First-principles data

| Formula | Space group | System | Method | Remark | Result | expt. |
|---|---|---|---|---|---|---|
| ordered In₀.₆Ga₀.₂Al₀.₂P₀.₂As₀.₈ | Cm | - | r²SCAN | - | volume per atom 25.5 Å³ per atom | - |
| ordered W₀.₅Mo₀.₅S₀.₅Se₁.₅ | Pmn2₁ | sheet, 4 ML | r2SCAN+D3(BJ) | - | energy of cleavage 0.49 J/m2 | - |
| ordered Ta₀.₅Nb₀.₅P(1 0 0) slab | Imm2 | t_film = 10.0 Å | rSCAN | doubtful: it includes the strain energy of another functional's geometry | surface energy 2.86 J/m2 | - |
| GeHf₃O₈ | C2 | neutral Va_O defect (site 2 of 4), relative to the pure elements, supercell of 24 atoms | MACE-MPA-0+D3(BJ) (machine-learned potential) | - | defect formation energy 5.86 eV | - |
| ZrHf₂S₃Se₃ | P3m1 | Nb_Hf defect (site 2 of 2), Nb doping level: 12.5% | SCAN | - | M_tot per cell 1 μB; largest atomic spin magnetic moment 0.667 μB | - |
| zinc blende CdS(1 1 0) slab | - | t_film = 10.5 Å | PBE+D3(BJ) | - | E_vac − E_CBM 4.44 eV | CdS (P63mc): electron affinity 4.5 eV |
| NbYO₄(0 0 1) slab | P2/c | t_film = 10.5 Å | GGA-PBE | - | VBM depth below vacuum 7.30 eV | - |
| NiAs-type MgTe(101̄0) slab | - | t_film = 7.2 Å | r²SCAN | - | E_vac − E_CBM 3.90 eV | - |